When ethanol on the clean Ir(111) surface (0.98 intact molecules per nm²) is calculated with r2SCAN+rVV10, the shortest O-Ir bond length between adsorbate and surface is 2.24 Å, the largest Δd(C-O) on adsorption is 0.032 Å and the largest Δd(O-H) on adsorption is 0.010 Å.